Compound, System, Functional, Remark, Energy change on reactive adsorption of the gas-phase molecule (negative if exothermic) [eV]
"B2H6 adsorbate on a bare silicon (100) substrate, p(2×2) buckled-dimer surface", "coverage 0.85 per nm², reacted: 1 of its B on 1 Si, 1 of its H on 1 Si, rearranged, and in the adsorbate 1 B-H bond opened", r2SCAN+rVV10, this method missed its lab check; other products may be lower, -1.28